Simulation summary

Within rev-vdW-DF2, an adsorbed I atom on the Si-terminated Mo3Si(110) surface precovered with 3.0 CO/nm² (in-plane cell area 1.35 nm²) is found to have a d(I_ads–Si_surf), shortest of 2.69 Å and a d(I_ads–Mo_surf), shortest of 2.93 Å.

atomic I adsorbed on Si-terminated NbSi2(10-12) precovered with 13.7 Si per nm² (in-plane cell area 1.53 nm²) was studied in rev-vdW-DF2 (remark: the surface itself rearranges; the layer has a lower arrangement that the search missed), where its d(I_ads–Si_surf), shortest equals 2.51 Å.